First-principles data

r²SCAN run on Σ13(510) copper grain boundary with sulfur replacing the host atom at the large-volume site finished: excess free volume = 0.814 angstrom, grain boundary specific resistivity = 0.556 fΩ m²